Simulation summary

formula; space group; case; functional; remark; result
(101)-oriented tetragonal ordered Ta0.1Nb0.9 surface; P4/mmm; 12.8 Å thick film; AM05; doubtful: it includes the strain energy of another functional's geometry; surface energy 2.7 J m⁻²
rhombohedral IrFe3Sc2; R-3m; Ni at the Fe position (NiFe), 1-in-12 replacement; HSEsol; -; "DOS near E_F (about ±0.4 eV) 0.323 states/eV per atom; spin polarisation near the Fermi level -20.14 %; net μ_spin per cell 26.2 Bohr magnetons; largest on-site spin moment 2.995 Bohr magnetons"
orthorhombic Sn3Zn5Sr2; Cmm2; Ca at the Sr position (CaSr) (next to 4 Sn and 12 Zn), 1-in-6 replacement; DFT (r2SCAN); -; substitution energy 0.3 eV
monoclinic BiSc4S2; P21/m; neutral antisite Bi on the Sc sublattice (BiSc) (4-fold site), 28-atom supercell, referenced to the pure elements; TM; doubtful: it includes the strain energy of another functional's geometry; E_form 3.1 eV